Computed values

Task: estimate the SevenNet-0 (machine-learned potential) result for ZrSi3C4 [P-4m2].
Answer: volume per atom 12 Å^3/atom

Q: What does DFT-PBEsol give for Cd₃Zn₂S₅ [R3m] (remark: doubtful)?
A: The phonon thermal conductivity along the c-axis at 300 K is 5.668 W/(m K).

Task: estimate the HSE06+D3(BJ) result for HfOHI [R3̄m].
Answer: lowest zone-centre optic mode frequency (negative when imaginary) 58.91 cm⁻¹

Q: What does TPSSh give for Li₂TlAsO₄ [I4̄2m]?
A: The computed direct band gap is 3.722 eV.

Q: What does DFT-PBEsol give for CdMgSSe [R3m] (-1.5% biaxial strain parallel to (0001)) (remark: without LO-TO splitting)?
A: The ω_max(Γ) is 363 cm⁻¹.

Q: What does DFT-PBEsol give for MgZnSe₂ [Pna2₁]?
A: The directionally averaged hole effective mass (harmonic mean) is 0.385 m_0, the G_Hill is 19.45 GPa, the E_VRH is 52.22 GPa, the Γ-point frequency of the computational cell's topmost phonon branch is 291.7 cm⁻¹, the ν_H is 0.343 and the longitudinal sound velocity v_l (polycrystalline) is 4.376 km s⁻¹.

Task: estimate the DFT (LDA) result for Zr4Si2CN [P-3m1].
Answer: volume per atom 15 Å^3/atom

Q: What does BEEF-vdW give for MgHgZnCdTe₄ [Cm]?
A: The directionally averaged hole effective mass (harmonic mean) is 0.154 m_0.

Task: estimate the AM05 result for GaBAs₂ [P4̄m2] (pressure: 3 GPa).
Answer: computed direct band gap 0.562 eV

Task: estimate the hybrid DFT (HSE06) result for HgMn₃S₂Te₂ [R3m] (keeping the HgZn₃S₂Te₂ lattice).
Answer: highest spin magnetic moment among all atomic sites 4.535 Bohr magnetons

Q: What does DFT-PBEsol give for SrCaAu₂As₂ [Imm2]?
A: The elastic-constant Debye temperature T_D is 236.2 K.

Task: estimate the HISS+SOC result for Na₂HfSeO₆ [R3̄].
Answer: elastic stiffness coefficient c13 105.6 GPa, elastic stiffness coefficient c33 296.9 GPa, elastic stiffness coefficient c44 82.14 GPa, ν_H 0.268, longitudinal sound velocity v_l (polycrystalline) 6.978 km s⁻¹ and speed of sound (shear waves, polycrystal) 3.928 km s⁻¹